OH adsorbed on TiN(111), with a full layer of O in the places of the next N, coverage 1.08 per nm², intact
functional: r2SCAN+rVV10
remark: an idealized termination; a bond of the surface opens
surface deformation energy: 1.67 eV
molecular deformation energy on adsorption: 0.01 eV
interaction energy between the distorted adsorbate and distorted surface: -5.55 eV
dispersion component of the adsorption energy from the nonlocal correlation functional: 0.03 eV
zero-point vibrational energy difference upon adsorption: 0.10 eV
maximum harmonic frequency of the adsorbate: 3863 cm^-1

H<sub>2</sub>O on fluorinated α-Al<sub>2</sub>O<sub>3</sub>(0001) with 5.1 nm⁻² terminal F and 5.1 nm⁻² bridging F, adsorbed without dissociation, 0.73/nm²
functional: r2SCAN+rVV10
remark: a bond of the surface opens
surface deformation energy: 0.90 eV
molecular deformation energy on adsorption: 0.05 eV
interaction energy between the distorted adsorbate and distorted surface: -2.41 eV
dispersion component of the adsorption energy from the nonlocal correlation functional: -0.13 eV
zero-point vibrational energy difference upon adsorption: 0.12 eV
maximum harmonic frequency of the adsorbate: 3807 cm^-1

hexafluoroacetylacetone (enol) adsorbed on bare Si0.5Ge0.5(100), with buckled dimers (p(2×2)), coverage 0.82 per nm², intact
functional: r2SCAN+rVV10
remark: one random arrangement of the alloy
surface deformation energy: 0.59 eV
molecular deformation energy on adsorption: 3.56 eV
interaction energy between the distorted adsorbate and distorted surface: -6.72 eV
dispersion component of the adsorption energy from the nonlocal correlation functional: -0.46 eV

GeH4 adsorbed on Si(100)-(2×1), with one H on each dimer atom, coverage 0.85 per nm², intact
functional: r2SCAN+rVV10
surface deformation energy: 0.00 eV
molecular deformation energy on adsorption: 0.00 eV
interaction energy between the distorted adsorbate and distorted surface: -0.19 eV
dispersion component of the adsorption energy from the nonlocal correlation functional: -0.15 eV
zero-point vibrational energy difference upon adsorption: 0.03 eV
maximum harmonic frequency of the adsorbate: 2169 cm^-1

hexafluoroacetylacetone (enol) adsorbed on dried amorphous SiO2, with strained, exposed Si and 1.4 free OH per nm², adsorbed without dissociation, 0.69/nm²
functional: r2SCAN+rVV10
remark: one small patch, and a learned potential made the glass; the surface is metastable, as it has a lower form; at best metastable, as a reacted form is lower in r2SCAN+rVV10
surface deformation energy: 0.03 eV
molecular deformation energy on adsorption: 0.03 eV
interaction energy between the distorted adsorbate and distorted surface: -0.99 eV
dispersion component of the adsorption energy from the nonlocal correlation functional: -0.56 eV

BCl<sub>3</sub> adsorbate on the clean (110) surface of molybdenum, adsorbed without dissociation, 0.89/nm²
functional: r2SCAN+rVV10
remark: at best metastable, as a reacted form is lower in r2SCAN+rVV10
surface deformation energy: 0.16 eV
molecular deformation energy on adsorption: 1.93 eV
interaction energy between the distorted adsorbate and distorted surface: -4.47 eV
dispersion component of the adsorption energy from the nonlocal correlation functional: -0.50 eV
zero-point vibrational energy difference upon adsorption: -0.01 eV
maximum harmonic frequency of the adsorbate: 588 cm^-1

Al(iPr)3 adsorbed on bare Cu(111), coverage 0.67 per nm², intact
functional: r2SCAN+rVV10
surface deformation energy: 0.28 eV
molecular deformation energy on adsorption: 1.81 eV
interaction energy between the distorted adsorbate and distorted surface: -3.63 eV
dispersion component of the adsorption energy from the nonlocal correlation functional: -0.92 eV

fluorinated m-HfO<sub>2</sub>(-111) (18.3 F/nm²) with adsorbed SiF<sub>2</sub>, adsorbed without dissociation, 0.76/nm²
functional: r2SCAN+rVV10
remark: the surface is metastable, as it has a lower form; a bond of the surface opens
surface deformation energy: 0.81 eV
molecular deformation energy on adsorption: 0.41 eV
interaction energy between the distorted adsorbate and distorted surface: -2.19 eV
dispersion component of the adsorption energy from the nonlocal correlation functional: -0.27 eV
zero-point vibrational energy difference upon adsorption: 0.05 eV
maximum harmonic frequency of the adsorbate: 855 cm^-1